Simulation summary

When As substituting for Sb in Zn3SbI3 in Pm (1 in 4) is calculated with r2SCAN+SOC, the theoretical widest gap in the density of states around EF is 1.531 eV and the theoretical energy gap between occupied and unoccupied states is 1.531 eV.

When Ti incorporated on the Zr sublattice in Hf2ZrNbN4 in #187 (site fraction 1/4) is calculated with DFT (PBEsol), the density of states within about 0.4 eV of the Fermi energy is 0.347 states/eV per atom.

When K2Y2Si2SeS7 in #1 is calculated with r2SCAN meta-GGA, the E_form is -1.6 eV/atom.

We ran HSE06 hybrid DFT on a neutral Fe-on-Co antisite in ZrFeCo4 in F-43m (24-atom cell, from the pure elements) (remark: doubtful: it includes the strain energy of another functional's geometry) and found that its formation enthalpy is -0.6 eV.

When Hf incorporated on the Y sublattice in YWB4 in #55 (site fraction 1/8) is calculated with r2SCAN meta-GGA, the theoretical energy gap between occupied and unoccupied states is 0.000 eV.

When CuInAl4O8 in #216 is calculated with DFT-LDA, the theoretical widest gap in the density of states around EF is 1.166 eV and the theoretical energy gap between occupied and unoccupied states is 0.017 eV.

When Y incorporated on the Mg sublattice in wurtzite magnesium telluride in #186 (site fraction 1/24) is calculated with HSE06 hybrid DFT (remark: doubtful: the k-mesh, or the interpolation on it, may be too coarse), the theoretical widest gap in the density of states around EF is 3.061 eV and the largest atomic spin magnetic moment is 0.013 μ_B. In experiments on undoped MgTe (β, wurtzite, P63mc), the band gap is 3.49 eV (direct).

When CrMoB in P4/nbm is calculated with PET-OMat-S (machine-learned potential), the atomic volume is 11 Å3/atom.